Computed values

compound; system; theory; remark; energy of mixing from BiSb3Se2Te4 and BiSb3S2Te4 as such sheets [meV/atom]
BiSb3SeSTe4; two-dimensional crystal; DFT-LDA; doubtful: it includes the strain energy of another functional's geometry; 1.686